Within DFT-PBE, GaSrGeH (space group P3m1) is found to have a volume of 19.8 Å³/atom.

SnPbSeTe (space group P4/mmm) (at a pressure of 4 GPa) was studied in DFT (LDA), where its change in volume equals -6.313 %.

BaSrHfTiO6 (space group Pmm2) (-3% biaxial strain in the (001) plane) was studied in DFT (LDA) (remark: without LO-TO splitting), where its highest zone-center phonon equals 910 cm-1.

PbGe (space group P6<sub>3</sub>mc) (in the SnGe lattice) was studied in DFT-r2SCAN, where its mean distance to the nearest neighbour equals 2.649 Å and its mean distance from the Pb site to its 4 nearest neighbours equals 2.652 Å.

Within PBE+D3(BJ), wurtzite lithium bromide is found to have a shear modulus (Hill average) of 5.54 GPa, a Young's modulus (Hill average) of 15.32 GPa, an energy relative to the rocksalt structure of 72.87 meV/atom, a Poisson's ratio (Hill average) of 0.382 and a longitudinal speed of sound in a polycrystal of 3.146 km/s. Experimentally, LiBr (NaCl structure, Fm-3m) has a Young's modulus of 37.67 GPa (polycrystal, 298 K, Voigt-Reuss-Hill average of single-crystal constants, from single-crystal elastic constants). Experimentally, LiBr (rock salt, Fm-3m) has a shear modulus of 15.06 GPa (295 K, Hill average of single-crystal elastic constants, ultrasonic pulse), a Poisson's ratio of 0.259 (300 K, Hill average of single-crystal elastic constants, ultrasonic pulse) and a longitudinal speed of sound of 3.624 km/s (295 K, Hill average of single-crystal elastic constants, ultrasonic pulse).

Within SevenNet-l3i5+D3(BJ) (machine-learned potential), Sn3Ge3N8 (space group Pm) is found to have a formation energy of 0.04 eV/atom.

NbW2MoS8 (space group Pmm2) (+1% biaxial strain in the (010) plane) was studied in r2SCAN+D3(BJ), where its lattice constant a equals 3.245 Å, its lattice constant b equals 12.16 Å, its lattice constant c equals 5.623 Å, its density equals 6.083 g/cm³, its mean distance to the nearest neighbour equals 2.418 Å and its shortest distance from S to its first shell of neighbours equals 2.409 Å.

Within r2SCAN+D3(BJ), trigonal W₂SSeTe₂ (space group P3m1, trigonal) (+1.5% biaxial strain in the (0001) plane) is found to have a strain normal to the (0001) plane of -0.644 %.

Within rev-vdW-DF2, hexagonal VCrAs₂Cl₂ (space group No. 187) (remark: doubtful) is found to have a density of states within about 0.4 eV of the Fermi level of 0.639 states/eV per atom, a largest spin moment on one atom of 0.000 μB and a spin polarisation near the Fermi level of 26.99 %.

Within PBEsol+SOC, TaTiC<sub>2</sub> (space group R-3m) is found to have a density of states within about 0.2 eV of the Fermi level of 0.299 states/eV per atom and a mean Fermi velocity of 6.687 10⁵ m/s.

In2GaAlO6 (space group Cm) (+1% biaxial strain in the (100) plane) was studied in PBE+D3(BJ), where its calculated smallest direct gap equals 1.627 eV.

Ga<sub>3</sub>W<sub>2</sub> (space group P4/m) was studied in DFT-r2SCAN, where its formation energy equals 0.26 eV/atom.